Formula & Space group & Method & Highest spin magnetic moment among all atomic sites [μ_B] \\
\hline
HCrO$_2$ & Cmcm, orthorhombic & DFT (LDA) & 2.798 \\
CePdGa$_6$ & P4/mmm, tetragonal & MS2 & 0.627 \\